Computed values

trigonal GaAl3N3As (P3m1), -0.8% biaxial strain in the (0001) plane by hybrid DFT (HSE06) -> volume 13 Å³/atom
orthorhombic ordered TlAuSe1.5S0.5 (Amm2) by hybrid DFT (HSE06) (remark: doubtful) -> computed band gap 0.5 eV
InAu2Al (P4/mmm) by DFT (PBEsol) -> volume 18 Å³/atom
rhombohedral GaAsO3 (R3m) by DD-RSH-CAM+SOC -> computed band gap 5.8 eV